Calculated properties

compound, space group, functional, result
Ca6N3Br2Cl, P-3m1, DFT (r2SCAN), conduction-band density-of-states effective mass 1.5 m_0; effective DOS N_c (T = 300 K) 4.4e+19 cm⁻³; gap to the next-higher conduction band 0.11 eV; valence-band hole effective mass 6.1 m_0; hole density-of-states effective mass 21 m_0; valence band effective density of states N_v at 300 K 2.4e+21 cm⁻³
LiBaScTe3, Cmcm, r²SCAN+rVV10, conduction-band density-of-states effective mass 0.58 m_0; effective DOS N_c (T = 300 K) 1.1e+19 cm⁻³; gap to the next-higher conduction band 0.28 eV; valence-band hole effective mass 0.42 m_0; hole density-of-states effective mass 0.53 m_0; valence band effective density of states N_v at 300 K 9.6e+18 cm⁻³
BiCuP2Se6, R-3, r²SCAN+rVV10, conduction-band density-of-states effective mass 0.33 m_0; effective DOS N_c (T = 300 K) 4.8e+18 cm⁻³; gap to the next-higher conduction band 0.11 eV; valence-band hole effective mass 2.7 m_0; hole density-of-states effective mass 5.6 m_0; valence band effective density of states N_v at 300 K 3.3e+20 cm⁻³
Cm(IO3)3, P21/c, DFT (r2SCAN), conduction-band density-of-states effective mass 7.2 m_0; effective DOS N_c (T = 300 K) 4.8e+20 cm⁻³; gap to the next-higher conduction band in the same spin channel 0.00 eV; valence-band hole effective mass 22 m_0; hole density-of-states effective mass 17 m_0; valence band effective density of states N_v at 300 K 1.7e+21 cm⁻³
C22H18CuLu2N2O18, P-1, r²SCAN+rVV10, conduction-band density-of-states effective mass 8.7 m_0; effective DOS N_c (T = 300 K) 6.4e+20 cm⁻³; gap to the next-higher conduction band in the same spin channel 0.52 eV; energy offset to the CBM of the other spin channel 0.55 eV; valence-band hole effective mass 29 m_0; effective hole mass in the layer plane 35 m_0
C16H14I2N2, P21/c, r²SCAN+rVV10, conduction-band density-of-states effective mass 5.7 m_0; effective DOS N_c (T = 300 K) 3.4e+20 cm⁻³; gap to the next-higher conduction band 0.00 eV; valence-band hole effective mass 3.2 m_0; hole density-of-states effective mass 6.4 m_0; valence band effective density of states N_v at 300 K 4e+20 cm⁻³
AgBe4SbO7, P63mc, DFT (r2SCAN), conduction-band density-of-states effective mass 0.39 m_0; effective DOS N_c (T = 300 K) 6e+18 cm⁻³; gap to the next-higher conduction band 0.67 eV; valence-band hole effective mass 3.1 m_0; hole density-of-states effective mass 20 m_0; valence band effective density of states N_v at 300 K 2.2e+21 cm⁻³
Ca(H2SO4)2(HSO4)2, P-1, r²SCAN+rVV10, conduction-band density-of-states effective mass 0.56 m_0; effective DOS N_c (T = 300 K) 1.1e+19 cm⁻³; gap to the next-higher conduction band 1.36 eV; valence-band hole effective mass 9.7 m_0; hole density-of-states effective mass 12 m_0; valence band effective density of states N_v at 300 K 9.8e+20 cm⁻³
ScInTeO6, P312, DFT (r2SCAN), conduction-band density-of-states effective mass 0.44 m_0; effective DOS N_c (T = 300 K) 7.3e+18 cm⁻³; gap to the next-higher conduction band 1.79 eV; valence-band hole effective mass 4.9 m_0; hole density-of-states effective mass 15 m_0; valence band effective density of states N_v at 300 K 1.4e+21 cm⁻³
CaMn(SeO4)2, R-3, r²SCAN+U, conduction-band density-of-states effective mass 0.30 m_0; effective DOS N_c (T = 300 K) 4.1e+18 cm⁻³; gap to the next-higher conduction band in the same spin channel 1.52 eV; energy offset to the CBM of the other spin channel 0.24 eV; valence-band hole effective mass 5.8 m_0; hole density-of-states effective mass 6.9 m_0
Cs4CePm3S8, R-3m, r²SCAN+rVV10, conduction-band density-of-states effective mass 0.88 m_0; effective DOS N_c (T = 300 K) 2.1e+19 cm⁻³; gap to the next-higher conduction band in the same spin channel 0.00 eV; energy offset to the CBM of the other spin channel 0.02 eV; hole density-of-states effective mass 15 m_0; valence band effective density of states N_v at 300 K 1.4e+21 cm⁻³
K3Ce2PuTe6, C2/m, r²SCAN+rVV10, conduction-band density-of-states effective mass 15 m_0; effective DOS N_c (T = 300 K) 1.4e+21 cm⁻³; gap to the next-higher conduction band in the same spin channel 0.00 eV; energy offset to the CBM of the other spin channel 0.87 eV; hole density-of-states effective mass 17 m_0; valence band effective density of states N_v at 300 K 1.8e+21 cm⁻³